Within r2SCAN+rVV10, the etch step *NH + HCl(g) → Cl (on 1 Si) + *NH-H (HCl splitting its H-Cl bond; once the site has reacted with 1 HCl) on clean (0001) face of beta-Si3N4 (periodic slab with a lateral area of 1.50 nm²) (remark: the surface is metastable, as it has a lower form) is found to have a length of the new N-H bond in the product of 1.04 Å.